When an O atom (bonded to 2 Ga and 1 Zn; 3.41 Å from the defect) at interstitial H (charge -1; as a hydroxyl; nearest metals Zn at 2.2 Å, Ga at 2.5 Å, Ga at 2.7 Å, In at 2.8 Å and Ga at 3.0 Å) in amorphous In-Ga-Zn-O (In:Ga:Zn = 1:3:2) is calculated with HSE06 on r²SCAN geometries (remark: such values missed their lab check; a learned potential made the glass; it may ionize in a larger cell; metals trap two of the electrons, and in HSE06 such forms are almost never as stable as charge +1; includes a lasting rearrangement of the glass), the oxygen-17 quadrupolar coupling C_Q is 5.34 MHz. We ran LAK on r²SCAN geometries on an O atom (bonded to 1 In, 1 Ga and 1 Zn; 3.91 Å from the defect) at an O vacancy holding one H (charge +1; as H on metal; the missing O was bonded to 2 In and 2 Ga; nearest metals Ga at 1.8 Å, Ga at 2.1 Å, In at 2.5 Å, In at 2.5 Å and Zn at 3.2 Å) in amorphous In-Ga-Zn oxide (In:Ga:Zn = 4:2:3) (remark: such values missed their lab check; a learned potential made the glass) and found that its oxygen-17 quadrupolar coupling C_Q is 5.40 MHz. We ran r2SCAN meta-GGA on an O atom (bonded to 1 In, 1 Ga and 2 Zn; 3.05 Å from the defect) at an O vacancy (charge 0; the missing O was bonded to 1 In and 2 Ga; nearest metals In at 1.6 Å, Ga at 1.6 Å, Ga at 2.5 Å, Ga at 3.3 Å and Ga at 3.6 Å) in amorphous InGaZnO$_4$ with a low mass density of 4.75 g cm⁻³ (remark: such values missed their lab check; a learned potential made the glass; includes a lasting rearrangement of the glass) and found that its oxygen-17 quadrupolar coupling C_Q is 2.64 MHz and its quadrupolar asymmetry parameter η$_Q$ is 0.70. When an O atom (bonded to 2 Ga and 1 Zn; 3.22 Å from the defect) at an O vacancy holding one H (charge +1; as H on metal; the missing O was bonded to 1 In, 1 Ga and 1 Zn; nearest metals Ga at 1.6 Å, Zn at 2.0 Å, In at 2.4 Å, Zn at 3.5 Å and Zn at 3.7 Å) in amorphous In-Ga-Zn-O (In:Ga:Zn = 2:1:2) is calculated with HSE06 on r²SCAN geometries (remark: such values missed their lab check; a learned potential made the glass), the oxygen-17 quadrupolar coupling C_Q is -4.26 MHz.